First-principles data

formation of [Zr(NO3)(OH)3(H2O)2] from [Zr(OH)4(H2O)2], NO3⁻ and H⁺ in aqueous solution with release of H2O, ligand, in any protonation state: nitrate by DLPNO-CCSD(T)/CBS//B3LYP-D4 plus ωB97M-V/SMD solvation with no outer waters and a literature proton hydration energy (remark: not checked against measurements, and ωB97M-V/SMD's mean absolute error on binding constants is 8.1 log units) → log Keq at 25 °C 6.0
aqueous-phase ligand substitution step [MoO2(O2)2]²⁻ + H2O2 ⇄ [MoO(O2)3]²⁻ + H2O, ligand, in any protonation state: peroxide by ωB97M-V/C-PCM//B3LYP-D4 with no outer waters (remark: not checked against measurements, and ωB97M-V/SMD's mean absolute error on binding constants is 8.1 log units) → log Keq at 25 °C 2.8